Crystal	System	Method	Remark	ECN of cation layer 1 from each surface, averaged over the two sides	ECN of cation layer 2 from each surface, averaged over the two sides	ECN of cation layer 3 from each surface, averaged over the two sides
freestanding (10-10)-oriented film of wurtzite GaN (P63mc, 6 cation layers thick)	under -2% biaxial strain, clean surfaces	r²SCAN+rVV10	not checked against measurements	3.4	4.0	4.0